Simulation summary

Compound; Space group; Method; Result
Sr40YCu15O64; I-4m2; r2SCAN+U; formation energy -2.34 eV/atom
Ba16Ga6O; C2; r2SCAN; "mass density 4.48 g/cm³; energy above the convex hull of competing phases 23 meV per atom; cohesion energy 2.76 eV/atom; density of states at the Fermi level 0.59 per eV per atom"